First-principles data

1. TiNbC2 (titanium niobium carbide) (space group P4/mmm), (110) surface, 11.0 Å film: PBEsol surface energy γ 1.7 J m⁻²
2. O4 Si1 Sn1 (space group Cmmm), N_O (4-fold site), 3.12% N: r2SCAN total spin moment ms of the cell 1 μ_B, maximum site-projected spin moment 0.665 μ_B
3. delta-MoN (space group P63mc), B substituting for N (site 2 of 2), 4.17% B: PBEsol N(E) within ~0.4 eV of EF 0.433 states/eV per atom
4. Ge1 Si2 (010) surface (space group Imm2), 5.9 Å film, hydrogen-capped: PBE+rVV10L ionization potential 4.9 eV
5. Pb1 S1 Sn1 Te1 (space group R3m), Ga_Pb, 1 in 7: PBEsol theoretical energy gap between occupied and unoccupied states 0.000 eV
6. HfZrN (hafnium zirconium nitride) (space group Pmn21), (100) surface, 6.6 Å film: r2SCAN E_vac − EF 3.2 eV
7. face-centered cubic Ac: r²SCAN+rVV10 N(E) within ~0.4 eV of EF 1.576 states/eV per atom
8. Ge1 Si1 Ti1 Zr1 (space group Pm), V_Ti^0 (site 4 of 4), 32-atom cell: PBEsol N(E) within ~0.4 eV of EF 0.443 states/eV per atom
9. TaNb3V2C6 (tantalum niobium vanadium carbide) (space group C2/m), (100) surface, 9.2 Å film: LDA E_vac − EF 4.3 eV
10. SrSnP (space group P4/nmm), (100) surface, 6.5 Å film: PBEsol N(E) within ~0.2 eV of EF 0.252 states/eV per atom
11. chalcopyrite AgGaS2 (110) surface, 6.1 Å film: r2SCAN theoretical band gap Eg 2.4 eV; vs measured: bulk AgGaS2 (I-42d): band gap = 2.7 eV (300 K, thermal gap)
12. PbSiGe2 (space group P3m1), (11-20) surface, 6.3 Å film: PBE surface energy γ 0.5 J m⁻²
13. LiCl (lithium chloride) (space group Immm), Se_Cl, under +1.5% of biaxial strain in the (110) plane, 1 in 27: PBE total spin moment ms of the cell 1 μ_B, maximum site-projected spin moment 0.840 μ_B
14. YInN2 (yttrium indium nitride) (space group P4/mmm): LDA (remark: doubtful) N(E) within ~0.2 eV of EF 0.037 states/eV per atom
15. Ge1 O7 Si1 Y2 (space group Cm): HSE06 theoretical band gap Eg 6.1 eV
16. Mg2 N4 Si1 Sn1 (space group I-4), Mg_Si^0, 40-atom cell, from the pure elements: r2SCAN (remark: doubtful: it includes the strain energy of another functional's geometry) defect formation enthalpy ΔHf 6.0 eV
17. Cd2SeTe (space group P3m1), (11-20) surface, 9.1 Å film: PBE conduction band minimum below the vacuum level 4.1 eV
18. CaBi2 intermetallic, film, in (001) orientation,, about 9 Å thick, with Ba for the outermost Ca: LDA (VWN) (remark: doubtful) N(E) within ~0.2 eV of EF 0.448 states/eV per atom
19. SnMoS4 (tin molybdenum sulfide) (space group P-6m2), V_S^0 (next to 3 Mo), 24-atom cell, from the pure elements: rev-vdW-DF2 defect formation enthalpy ΔHf 3.7 eV
20. CsKBi2O6 (cesium potassium bismuth oxide) (space group Fm-3m): PBE+D3(BJ) N(E) within ~0.4 eV of EF 0.474 states/eV per atom, Hill-averaged shear modulus GH 63.24 GPa, aggregate Young's modulus Y (VRH) 148.9 GPa, ω_max(Γ) of the simulation cell 534.0 1/cm, Voigt-Reuss-Hill Poisson ratio ν_VRH 0.177, polycrystalline longitudinal elastic wave velocity vl 4.857 km s⁻¹
21. rock salt SnTe: r²SCAN+rVV10 bulk modulus 46 GPa; vs measured: bulk modulus = 43.5 GPa (cubic, 300 K)
22. CdTaVO6 (cadmium tantalum vanadium oxide) (space group Cm): r2SCAN theoretical band gap Eg 2.3 eV
23. HfTiSbP (space group P63mc), As substituting for P, 1 in 8: PBE a-axis length 3.741 angstrom, c-axis length 12.92 angstrom, average distance from the impurity site to the 6 nearest atoms 2.605 angstrom, change in average atomic volume 0.750 %
24. GaAl3O6 (gallium aluminum oxide) (space group R-3), (11-20) surface, 9.7 Å film: PBE (remark: doubtful: it includes the strain energy of another functional's geometry) surface energy γ 1.5 J m⁻²